amorphous SiO₂ with 4.1 OH/nm², RuO4 adsorbed on a full inhibitor layer of butanoic acid (bound by nPrCOOH + OH* → C4H7O2* + H2O; 3.4 per nm²), at a gas pressure of 10 Pa, in a 1.45 nm² simulation cell by transition-state theory on r2SCAN+rVV10 (remark: not checked against measurements; one patch of a glass that a learned potential made; the slab has a lower form; with estimated vibrations) -> log10 of the equilibrium site occupancy (fraction of sites) by the intact molecule at 250 °C, neglecting reactions -6.8